Calculated properties

Compound; Symmetry; Method; Remark; Result
AuBiTe2; R-3m, No. 166; PET-MAD-S 1.6 (machine-learned potential); -; "c11 64.52 GPa; c12 57.25 GPa; c13 44.51 GPa; c33 71.49 GPa; c44 4.41 GPa"
ZrCu2Ge; Fm-3m; PET-OMAD-S (machine-learned potential); -; "c11 94.55 GPa; c12 135.9 GPa; c44 1.57 GPa"
Sc3ZnN; P63/m, No. 176; MACE-MPA-0 (machine-learned potential); -; "c11 139.2 GPa; c12 53.66 GPa; c13 8.49 GPa; c33 156.2 GPa; c44 -5.71 GPa"
ScGaO3; R-3c; HISS; doubtful: the cell is unstable against strain in DFT; "c11 198.4 GPa; c12 436.7 GPa; c13 111.6 GPa; c33 281.5 GPa; c44 75.17 GPa"
Na2LaTlI6; R3, No. 146; PET-OMAD-S (machine-learned potential); -; "c11 22.37 GPa; c12 15.74 GPa; c13 13.69 GPa; c33 18.09 GPa; c44 2.23 GPa"
TiNb2GaC3; R3m, No. 160; GGA-PBEsol; doubtful: the cell is unstable against strain in DFT; "c11 353.8 GPa; c12 122.4 GPa; c13 141.4 GPa; c33 246.2 GPa; c44 -63.30 GPa"
Pb3As4; P-43m, No. 215; PET-OMAD-S (machine-learned potential); -; "c11 62.43 GPa; c12 41.72 GPa; c44 -94.42 GPa"
WTa2Al; P42/mmc; GGA-PBEsol; doubtful: the cell is unstable against strain in DFT; "c11 364.7 GPa; c12 130.2 GPa; c13 135.7 GPa; c33 388.1 GPa; c44 56.97 GPa"
KCaBN2; I-4m2, No. 119; PET-MAD-S 1.6 (machine-learned potential); doubtful: the cell is unstable against strain in DFT; "c11 43.85 GPa; c12 75.17 GPa; c13 34.51 GPa; c33 63.12 GPa; c44 -5.95 GPa"
RhCu2Al; I4/mmm; MACE-MPA-0 (machine-learned potential); -; "c11 167.9 GPa; c12 193.1 GPa; c13 114.6 GPa; c33 164.6 GPa; c44 64.36 GPa"
K3NbSe4; I-43m; PET-OMat-S (machine-learned potential); -; "c11 33.98 GPa; c12 5.49 GPa; c44 -1.26 GPa"
ZnSc2GeO6; P-3m1; MACE-MPA-0+D3(BJ) (machine-learned potential); -; "c11 161.1 GPa; c12 117.1 GPa; c13 39.53 GPa; c33 74.48 GPa; c44 -9.85 GPa"
Ir2CuPt; Fm-3m; PET-OMat-S (machine-learned potential); doubtful: the cell is unstable against strain in DFT; "c11 145.4 GPa; c12 299.4 GPa; c44 125.1 GPa"
NaBrF2; P63/mmc; GGA-PBEsol; doubtful: the cell is unstable against strain in DFT; "c11 38.14 GPa; c12 13.73 GPa; c13 21.20 GPa; c33 72.99 GPa; c44 -6.28 GPa"
CaGa2P2O7; R32; GGA-PBEsol; doubtful: the cell is unstable against strain in DFT; "c11 91.81 GPa; c12 122.2 GPa; c13 43.81 GPa; c33 107.0 GPa; c44 10.59 GPa"
CsLiGa2S4; I-4, No. 82; GGA-PBEsol; doubtful: the cell is unstable against strain in DFT; "c11 56.18 GPa; c12 25.60 GPa; c13 25.49 GPa; c33 35.33 GPa; c44 -116.7 GPa"
SrAg2SeTe; P3m1, No. 156; GGA-PBEsol; -; "c11 79.15 GPa; c12 40.28 GPa; c13 36.82 GPa; c33 76.38 GPa; c44 -1.33 GPa"
LiKHgTe; F-43m, No. 216; PET-OMat-S (machine-learned potential); doubtful: the cell is unstable against strain in DFT; "c11 35.92 GPa; c12 9.73 GPa; c44 -43.50 GPa"
LiMgTeI; R3m, No. 160; PET-OMat-S+D3(BJ) (machine-learned potential); -; "c11 34.87 GPa; c12 23.78 GPa; c13 15.14 GPa; c33 30.81 GPa; c44 -1.21 GPa"
Ga3AlN3Sb; R3m, No. 160; GGA-PBEsol; doubtful: the cell is unstable against strain in DFT; "c11 227.3 GPa; c12 94.76 GPa; c13 26.17 GPa; c33 44.10 GPa; c44 -41.85 GPa"
Pt3In2S2; R-3m, No. 166; GGA-PBEsol; doubtful: the cell is unstable against strain in DFT; "c11 90.79 GPa; c12 96.82 GPa; c13 69.05 GPa; c33 164.9 GPa; c44 31.82 GPa"
PbBi2SnO6; R3, No. 146; MACE-MPA-0 (machine-learned potential); doubtful: the cell is unstable against strain in DFT; "c11 103.8 GPa; c12 113.2 GPa; c13 59.35 GPa; c33 78.97 GPa; c44 18.58 GPa"
HgWO4; I41/a, No. 88; PET-OMat-S (machine-learned potential); -; "c11 106.9 GPa; c12 75.39 GPa; c13 73.33 GPa; c33 97.40 GPa; c44 -3.34 GPa"
BiTaS4; I41/a, No. 88; GGA-PBEsol; doubtful: the cell is unstable against strain in DFT; "c11 100.1 GPa; c12 61.71 GPa; c13 46.86 GPa; c33 73.69 GPa; c44 2.66 GPa"